Calculations on an O vacancy with 2 N in place of 2 O beside it near the interface of amorphous Al2O3 on β-Ga2O3(-201) (1.1 Å deep, β-Ga<sub>2</sub>O<sub>3</sub> side of interface 1) with HISS (remark: one site in one model; involves a charge at which two N have bonded as N2 or its anion; the defect moves or rebonds away from this site; includes a wider rearrangement of the stack; the same calculation in HSE06 missed its lab check) yield a charge transition level (CTL) +6/+4 with the β-Ga<sub>2</sub>O<sub>3</sub> VBM set to zero of 2.40 eV.